Computed values

[PBEsol] K2Na2OICl [I4mm] (remark: doubtful: it relaxed to a cell whose proportions differ from the given one's by over 8%): energy of mixing from K2Na2OI2 and K2Na2OCl2 in the I4/mmm structure = 12.38 meV/atom